Simulation summary

BaCu5Ga2 in Immm by r²SCAN -> resistivity times mean free path along worst axis 19.6 ×10⁻¹⁶ Ω m²
CaZn2Bi2 in P-3m1 by r²SCAN+rVV10 -> volume 26.9 Å³ per atom
Ba2(Se2O5)(SeO3) in P-1 by r²SCAN -> gap slope with pressure -65.6 meV/GPa, calculated gap slope with log volume 1.55 eV, calculated least direct gap slope with log volume 1.17 eV, hydrostatic bulk modulus 23.7 GPa
GaCrS3 in Pnma by r²SCAN -> electron density of states mass 8.3 m_e, effective density of conduction states at 300 K 6e+20 per cm³, distance to the next conduction band of its spin 0.00 eV, hole mass 2.4 m_e, hole density of states mass 5.3 m_e, effective density of valence states at 300 K 3.1e+20 per cm³